r²SCAN run on Ru2GeSn(110) surface (P4/mmm, no. 123), 4.4 Å film finished: density of states N(E) averaged over approximately EF ± 0.2 eV = 0.969 states/eV per atom